First-principles data

Calculations on BeAl2SiO6 [#62] (temperature: 600) with Boltzmann equation in r2SCAN yield a directionally averaged lattice contribution to the thermal conductivity at 600 K (DFT, r2SCAN) of 8.4 W/(m·K), a minimum principal component of κ_ph(600 K) from the BTE at the r²SCAN level of 7.50 W/(m·K), a max/min LTC anisotropy at 600 K (DFT-r2SCAN + BTE) of 1.30, a mean relative phonon linewidth at 600 K (BTE, r2SCAN) of 1.80 % and a wave-like tunneling fraction of the lattice thermal conductivity at 600 K from the Boltzmann transport equation with r2SCAN of 19.00 %.
With Boltzmann equation in r2SCAN, we obtain for andalusite (Al2SiO5) (temperature: 600) a directionally averaged lattice contribution to the thermal conductivity at 600 K (DFT, r2SCAN) of 5.8 W/(m·K), a minimum principal component of κ_ph(600 K) from the BTE at the r²SCAN level of 3.90 W/(m·K), a max/min LTC anisotropy at 600 K (DFT-r2SCAN + BTE) of 1.89, a mean relative phonon linewidth at 600 K (BTE, r2SCAN) of 3.95 % and a wave-like tunneling fraction of the lattice thermal conductivity at 600 K from the Boltzmann transport equation with r2SCAN of 21.63 %.